DFT results

In<sub>3</sub>NP<sub>2</sub> (No. 156), +1.6% biaxial strain parallel to (0001), zero out-of-plane strain
functional: r²SCAN
average nearest-neighbor distance ⟨d<sub>NN</sub>⟩: 2.383 Å
min. In–1NN distance: 2.180 Å
longest In bond length in the first coordination shell: 2.565 Å

NpNi<sub>2</sub>Ge<sub>2</sub> (No. 123), [001] axis strained uniaxially by +1.5%
functional: GGA-PBEsol
total magnetic moment per atom: 0.01 μB/atom

epsilon-molybdenum trioxide, -1.5% (001) biaxial strain
functional: r²SCAN
theoretical energy band gap: 2.00 eV
experimental value: unstrained MoO3 (α): band gap 3.0 eV (approximate, reported values vary from 2.7 to 3.2 eV)

scandium oxide (No. 148)
functional: GGA-PBEsol
energy relative to the C2/m phase: 10.42 meV/atom

Ge3SnS3Te (Amm2)
functional: GGA-PBEsol
remark: doubtful: it relaxed to a cell whose proportions differ from the given one's by over 8%
E<sub>form</sub>: -0.22 eV per atom

TaSe<sub>5</sub> (No. 63), +1% (100) biaxial strain
functional: r²SCAN
density of electronic states g(E) within roughly 0.4 eV on either side of the Fermi level: 0.327 states/eV per atom

Mn2FePd6 (Fmmm), +4.5% shear strain between [100] and [010]
functional: GGA-PBEsol
remark: not the ground state
density of electronic states g(E) within roughly 0.2 eV on either side of the Fermi level: 0.862 states/eV per atom
spin polarization near E<sub>F</sub>: -30.22 %
highest spin magnetic moment among all atomic sites: 3.661 μ_B
energy difference ΔE with respect to the unstrained lattice: 8.530 meV/atom
shearing stress (τ): 4.260 GPa

In<sub>4</sub>PAsSb<sub>2</sub> (No. 39), P = 1 GPa
functional: r²SCAN
longest As bond length in the first coordination shell: 2.649 Å
volumetric change: -1.835 %

Cs<sub>2</sub>CuRhF<sub>6</sub> (No. 225)
functional: r²SCAN
V/N: 15.5 Å³ per atom

Fe<sub>2</sub>Au<sub>6</sub>Li (No. 12)
functional: mBEEF
total magnetic moment per atom: 0.74 μB/atom

C<sub>6</sub>H<sub>9</sub>FO<sub>4</sub> (No. 19)
functional: rVV10
lowest optical phonon frequency at Γ (imaginary shown as negative): 43.85 cm^-1

Li<sub>4</sub>CoSn<sub>2</sub>S<sub>7</sub> (No. 5)
functional: rSCAN
highest spin magnetic moment among all atomic sites: 2.458 μ_B

NiTl<sub>2</sub>F<sub>6</sub> (No. 164)
functional: r²SCAN
V/N: 14.5 Å³ per atom

chromium gold nitride (Cr2AuN) (Pmmn)
functional: OFR2
remark: not the ground state; doubtful: it includes the strain energy of another functional's geometry
E<sub>form</sub>: -0.21 eV per atom

ordered Tl<sub>2</sub>S<sub>0.5</sub>Se<sub>0.5</sub> (No. 12)
functional: HSE06
remark: doubtful: it includes the strain energy of another functional's geometry
E<sub>form</sub>: -0.37 eV per atom

Zr<sub>4</sub>Co<sub>3</sub>NiSi<sub>4</sub> (No. 121)
functional: SCAN+rVV10
density of electronic states g(E) within roughly 0.4 eV on either side of the Fermi level: 0.656 states/eV per atom
spin polarization near E<sub>F</sub>: -61.37 %
highest spin magnetic moment among all atomic sites: 0.925 μ_B